Computed values

Q: What does r2SCAN give for O_i in w-aluminum nitride (charge state 0) (remark: such values missed their lab check, which had only other elements)?
A: The Al 2p EB(defective) − EB(pristine) in the initial-state picture for an atom 4.0 Å from the defect centre is -0.19 eV.

Task: estimate the r2SCAN result for N on O's site in α-Al2O3 (R-3c) (charge +3) (remark: such values missed their lab check, which had only other elements).
Answer: initial-state Al 2p core-level binding-energy shift relative to the perfect crystal (single atom 2.0 Å from the defect center, lower value of the 2 inequivalent sites at that distance) 1.25 eV, initial-state ΔEB(Al 2p) w.r.t. perfect crystal (one atom at r = 2.0 Å from defect center, higher-valued of 2 site types at this r) 1.64 eV, Al 2p EB(defective) − EB(pristine) in the initial-state picture for an atom 2.1 Å from the defect centre 1.56 eV, Al 2p EB(defective) − EB(pristine) in the initial-state picture for an atom 2.7 Å from the defect centre 1.22 eV and Al 2p EB(defective) − EB(pristine) in the initial-state picture for an atom 3.1 Å from the defect centre 1.53 eV